DFT results

an Ag2Al2Se3S(1 1 0) slab (C2) (top layer Ag, then Se, from the bulk band edges) was studied in r2SCAN, where its ionization energy equals 5.85 eV.
A (21-34) slab of titanium tantalum oxide TiTa3O6 (R-3) (top layer TiO2 (out of TiTa3O6), then TaO2 (out of TiTa3O6), TiTa2O4 (out of TiTa3O6), Ta3O4 (out of TiTa3O6) and TiTa3O6, from the bulk band edges) was studied in r²SCAN+U, where its ionization energy equals 3.89 eV.
Within r²SCAN+U, a Cs2MnV2O6Br2(0 1 0) slab (Cmm2) (top layer O, then Cs, from the bulk band edges) is found to have an ionization energy of 5.16 eV.
Within r2SCAN, the (001) surface of BaTa2O6 (Pmma) (ending in half a plane of O over O, from the bulk band edges) is found to have an ionization energy of 6.96 eV.
Within HSE06, a Rb2Be2Si2O7(0 1 0) slab (Pnn2) (top layer Rb2O, then Si, from the bulk band edges) is found to have an ionization energy of 5.58 eV.
The (001) surface of Ca4Sb2S (I-42d) (ending in half a plane of S over 2 Ca, from the bulk band edges) was studied in HSE06, where its ionization energy equals 3.80 eV.
Within r²SCAN+rVV10, a (1 1 0) slab of zinc beryllium telluride Zn3BeTe4 (P-43m) (top layer ZnBeTe2, then Te, from the bulk band edges) is found to have an ionization energy of 5.44 eV.
A (01-13) slab of calcium copper zinc arsenide Ca3Cu2Zn2As4 (P-3m1) (top layer Zn, then As, from the bulk band edges) was studied in r2SCAN, where its ionization energy equals 3.34 eV.
A (2 1 0) slab of strontium hafnium oxide Sr6HfO8 (Fm-3m) (top layer Sr2O2 (out of Sr4O2), then O, from the bulk band edges) was studied in r2SCAN, where its ionization energy equals 4.70 eV.
Within HSE06, a C3H4KN7O(1 0 0) slab (P2_1) (top layer 2 H, then CN (out of CH2N), a half-occupied layer of N4O2, C, 2 H (out of CH2N) and C, from the bulk band edges) is found to have an ionization energy of 6.61 eV.
Within HSE06, the (10-11) surface of Ba2LaFe3O9 (P-3m1) (ending in Ba over O, from the bulk band edges) is found to have an ionization energy of 5.36 eV.
Within HSE06, a CsOH·3H2O(1 0 0) slab (P2_1/c) (top layer 2 H, then OH, from the bulk band edges) is found to have an ionization energy of 6.63 eV.
Within HSE06, the (210) surface of AlF3 (Pm-3m) (ending in half a plane of AlF2 over F, from the bulk band edges) is found to have an ionization energy of 13.17 eV.
Within HSE06, a barium tetragermanate(10-11) slab (P321) (top layer a half-occupied layer of O, then Ge2O3, from the bulk band edges) is found to have an ionization energy of 8.69 eV.
A (0 0 1) slab of barium gold tin sulfide BaAu2SnS4 (C222_1) (top layer a half-occupied layer of Ba, then S, from the bulk band edges) was studied in r²SCAN+rVV10, where its ionization energy equals 3.94 eV.
The (100) surface of Cs3(HSeO4)(SeO4) (P21/m) (ending in 2 Cs over 2 O, from the bulk band edges) was studied in HSE06, where its ionization energy equals 6.80 eV.
Within r2SCAN, a double perovskite tricalcium tungstate(0 1 0) slab (top layer O, then O and CaO, from the bulk band edges) is found to have an ionization energy of 6.61 eV.
The (102) surface of Cu2MgSnS4 (I-42m) (ending in Cu2MgSnS4 over Cu2MgSnS4, from the bulk band edges) was studied in r2SCAN, where its ionization energy equals 5.38 eV.
Within HSE06, the (110) surface of PtSnTe (P213) (ending in half a plane of Te over Pt2SnTe, from the bulk band edges) is found to have an ionization energy of 5.08 eV.
The (110) surface of AlN (Fm-3m) (ending in half a plane of AlN over AlN, from the bulk band edges) was studied in HSE06, where its ionization energy equals 5.61 eV. Experiment gives AlN (P63mc) an ionisation energy of 9.5 eV (air-exposed epitaxial film, unchanged after sputter and anneal, synchrotron ARUPS).
A (10-12) slab of strontium silver arsenide SrAgAs (P6_3/mmc) (top layer AgAs, then 2 Sr, from the bulk band edges) was studied in r2SCAN, where its ionization energy equals 3.10 eV.
an Y2Co(SO4)2(TeO3)2(0 0 1) slab (P-1) (top layer Y, then O, from the bulk band edges) was studied in r²SCAN+U, where its ionization energy equals 7.00 eV.
A (1 1 0) slab of barium hafnium titanium oxide Ba4HfTi3O12 (I4mm) (top layer a half-occupied layer of O, then Ba2HfTiO2, from the bulk band edges) was studied in r2SCAN, where its ionization energy equals 6.20 eV.
Within r²SCAN+rVV10, a MgCdGe2As4(1 0 1) slab (I-4) (top layer a half-occupied layer of As, then Cd, from the bulk band edges) is found to have an ionization energy of 4.79 eV.
Within HSE06, a CaTiTeO6(11-22) slab (P312) (top layer O, then 2 O, from the bulk band edges) is found to have an ionization energy of 8.65 eV.
A (11-20) slab of indium molybdenum oxide In6MoO12 (R-3) (top layer In, then O, O, In and O, from the bulk band edges) was studied in r2SCAN, where its ionization energy equals 6.08 eV.
Within HSE06, the (20-1) surface of (NH4)3Ga2(PO4)3 (C2/c) (ending in O over O, O and 3 H, from the bulk band edges) is found to have an ionization energy of 8.57 eV.
Within r2SCAN, a La3BO3N2(0 0 1) slab (Pnma) (top layer La, then O, from the bulk band edges) is found to have an ionization energy of 2.91 eV.
The (101) surface of SrSc2O4 (Pnma) (ending in O over ScO, half a plane of O and SrO, from the bulk band edges) was studied in HSE06, where its ionization energy equals 7.34 eV.
Within r2SCAN, a Sr2Fe3O3Se2(1 1 0) slab (Pbam) (top layer SrSe, then O, from the bulk band edges) is found to have an ionization energy of 3.03 eV.
an AgCuHgSiS4(1 1 2) slab (I-4) (top layer S, then 2 S, from the bulk band edges) was studied in r2SCAN, where its ionization energy equals 5.71 eV.
Within r2SCAN, a (1 0 1) slab of zinc cobalt palladium oxide ZnCoPdO4 (Imma) (top layer Co, then Zn, from the bulk band edges) is found to have an ionization energy of 3.30 eV.